beta-YF<sub>3</sub>, at 600 K | r2SCAN | lattice thermal conductivity (a): 2.8 W/(m K) | lattice thermal conductivity (b): 2.7 W/(m K) | lattice thermal conductivity (c): 1.8 W/(m K)
Al2CO in P-4m2, at 300 K | r2SCAN | lattice thermal conductivity: 51 W/(m K) | isotopically pure lattice thermal conductivity: 51 W/(m K) | lattice thermal conductivity in 100 nm grains: 32 W/(m K) | lattice thermal diffusivity: 20 mm²/s | isochoric heat capacity: 2.47 MJ/(m³ K) | heat capacity weighted anharmonic linewidth percent of frequency: 0.68
FeAs4 in C2/m, at 300 K | r2SCAN | lattice thermal conductivity: 25 W/(m K) | isotopically pure lattice thermal conductivity: 25 W/(m K) | lattice thermal conductivity in 100 nm grains: 14 W/(m K) | lattice thermal diffusivity: 12 mm²/s | isochoric heat capacity: 2.10 MJ/(m³ K) | heat capacity weighted anharmonic linewidth percent of frequency: 0.31
MoBr<sub>3</sub> in P6<sub>3</sub>/mcm, no. 193, at 300 K | r2SCAN+U+rVV10 | lattice thermal conductivity (a): 0.56 W/(m K) | lattice thermal conductivity (b): 0.56 W/(m K) | lattice thermal conductivity (c): 11 W/(m K)
Li2SiO3 in Cmc21, at 300 K | r2SCAN | lattice thermal conductivity (a): 11 W/(m K) | lattice thermal conductivity (b): 13 W/(m K) | lattice thermal conductivity (c): 16 W/(m K)
K<sub>2</sub>CuP in Cmcm, no. 63, at 300 K | r2SCAN+rVV10 | lattice thermal conductivity: 2.0 W/(m K) | isotopically pure lattice thermal conductivity: 2.0 W/(m K) | lattice thermal conductivity in 100 nm grains: 1.7 W/(m K) | lattice thermal diffusivity: 1.3 mm²/s | isochoric heat capacity: 1.55 MJ/(m³ K) | heat capacity weighted anharmonic linewidth percent of frequency: 2.8
SrCa<sub>2</sub>SbN in P4/mmm, no. 123, at 300 K | r2SCAN | lattice thermal conductivity: 4.3 W/(m K) | isotopically pure lattice thermal conductivity: 4.3 W/(m K) | lattice thermal conductivity in 100 nm grains: 3.4 W/(m K) | lattice thermal diffusivity: 2.7 mm²/s | isochoric heat capacity: 1.56 MJ/(m³ K) | heat capacity weighted anharmonic linewidth percent of frequency: 2.4
Ba<sub>2</sub>SrAl<sub>2</sub>As<sub>4</sub> in C2/m, no. 12, at 600 K | r2SCAN+rVV10 | lattice thermal conductivity: 1.3 W/(m K) | isotopically pure lattice thermal conductivity: 1.3 W/(m K) | lattice thermal conductivity in 100 nm grains: 1.1 W/(m K) | lattice thermal diffusivity: 0.89 mm²/s | isochoric heat capacity: 1.46 MJ/(m³ K) | heat capacity weighted anharmonic linewidth percent of frequency: 3.3
BiScO<sub>4</sub> in Cmmm, no. 65, at 300 K | r2SCAN | lattice thermal conductivity (a): 21 W/(m K) | lattice thermal conductivity (b): 15 W/(m K) | lattice thermal conductivity (c): 32 W/(m K)
Co<sub>2</sub>FeO<sub>4</sub> in Imma, no. 74, at 600 K | r2SCAN+U | lattice thermal conductivity: 13 W/(m K) | isotopically pure lattice thermal conductivity: 13 W/(m K) | lattice thermal conductivity in 100 nm grains: 7.6 W/(m K) | lattice thermal diffusivity: 3.6 mm²/s | isochoric heat capacity: 3.77 MJ/(m³ K) | heat capacity weighted anharmonic linewidth percent of frequency: 2.1
SrV<sub>2</sub>O<sub>5</sub> in Pmmn, no. 59, at 300 K | r2SCAN+U | lattice thermal conductivity: 7.2 W/(m K) | isotopically pure lattice thermal conductivity: 7.3 W/(m K) | lattice thermal conductivity in 100 nm grains: 5.0 W/(m K) | lattice thermal diffusivity: 3.1 mm²/s | isochoric heat capacity: 2.32 MJ/(m³ K) | heat capacity weighted anharmonic linewidth percent of frequency: 1.5
Li<sub>2</sub>BaBe<sub>4</sub>O<sub>6</sub> in P4/ncc, no. 130, at 300 K | r2SCAN | lattice thermal conductivity: 4.8 W/(m K) | isotopically pure lattice thermal conductivity: 4.8 W/(m K) | lattice thermal conductivity in 100 nm grains: 3.7 W/(m K) | lattice thermal diffusivity: 1.6 mm²/s | isochoric heat capacity: 2.94 MJ/(m³ K) | heat capacity weighted anharmonic linewidth percent of frequency: 2.1